First-principles data

HSE06 hybrid DFT run on oxygen interstitial near the heterointerface of an amorphous HfO2 film on amorphous In2O3, 1.7 Å into the amorphous HfO2 from interface 2, bonded to 2 In + 1 O at charge +2, bonded to 2 Hf + 1 In at charge -2 (remark: one site in one model; one charge is only metastable; the defect moves or rebonds away from this site; not converged with the cell's size; this method missed its lab check) finished: Fermi level above the amorphous In2O3 VBM at which charge states 0 and -1 have equal formation energy = 2.13 eV, conduction band minimum of amorphous In2O3 minus the (0/-1) charge transition level = -0.10 eV, Fermi level above the amorphous HfO2 VBM at which charge states 0 and -1 have equal formation energy = 2.14 eV, conduction band minimum of amorphous HfO2 minus the (0/-1) charge transition level = 3.41 eV